DFT results

| Compound | Symmetry | System | Method | Remark | Result |
|---|---|---|---|---|---|
| L12 Ni$_{3}$In | - | In-site Fe (Fe$_{In}$), 1 in every 8 substituted | r²SCAN | - | electronic DOS in a window of about ±0.4 eV centered on the Fermi energy 0.698 states/eV per atom; spin polarization near E$_{F}$ -50.17 %; total magnetic moment per cell 11.75 Bohr magnetons; largest single-site spin moment (m$_{max}$) 3.277 Bohr magnetons |
| V$_{2}$MoSi | P4$_{2}$/mmc | - | MS0 | doubtful: the average over energy may be far from the value at the Fermi level itself, and can even change the other way | electronic DOS in a window of about ±0.4 eV centered on the Fermi energy 0.728 states/eV per atom |
| Ta$_{8}$Rh | I4/mmm | - | r2SCAN+SOC | - | electronic DOS in a window of about ±0.4 eV centered on the Fermi energy 0.897 states/eV per atom |
| AuAg$_{15}$In$_{4}$ | P4/mmm | - | r²SCAN | - | electronic DOS in a window of about ±0.4 eV centered on the Fermi energy 0.291 states/eV per atom |